We ran r2SCAN+U on Cr7Al7NaSb8TeO48 (space group Cmm2) and found that its modulus of elasticity in shear is 111 GPa and its elastic modulus (E) is 285 GPa.
We ran r2SCANh on CaC2-III (space group C2/m) and found that its formation energy per atom is -0.1 eV per atom. When CaC2 (I4/mmm) is measured, the formation enthalpy is -62.7 kJ/mol (298 K).
When the (011) surface of NiPd3Si4 (space group P21/m) (no spin) is calculated with r²SCAN, the surface formation energy is 1.4 J/m².
We ran r2SCAN+rVV10 on GaMgCsTe3(010) surface (space group Cmcm) and found that its semilocal ionization energy is 2.54 eV and its CBM depth below vacuum (semi-local functional) is 1.68 eV.
We ran r²SCAN on RhTiSi(201) surface (space group Pnma) and found that its work function φ is 4.2 eV.
We ran r²SCAN on RuTcV6 (space group I4/mmm) and found that its average volume per atom is 13 Å³/atom.
When Hf4Zr2TiN8 (space group I4/mmm) is calculated with r²SCAN, the bulk modulus is 256 GPa.
We ran r²SCAN on TaGeAs (space group C2/m) and found that its crystallographic density Dx is 9.93 g/cc, its energy relative to competing phases is 135 meV/atom, its E_coh is 5.19 eV per atom and its DOS at EF is 0.28 per eV per atom.
We ran PBEsol on rock-salt HfN (space group Fm-3m) and found that its crystallographic density Dx is 14.02 g/cc, its energy relative to competing phases is 19 meV/atom and its DOS at EF is 0.30 per eV per atom. Experiment gives it a density of 14 g/cm³.
When IrOsSiP7(14-1) surface (space group P1) is calculated with r²SCAN (remark: may be polar), the surface formation energy is 1.4 J/m².
When a B substitutional on Si in SnBaSi5N8 (space group Cm) is calculated with derived from HSE06, and from the study of a defect (r2SCAN, against HSE06's band edges), the energy distance of the dopant acceptor level from the valence or conduction band edge, whichever is closer is 1.48 eV.
When RuMg2La(021) surface (space group Cmcm) is calculated with r²SCAN, the work function φ is 2.9 eV.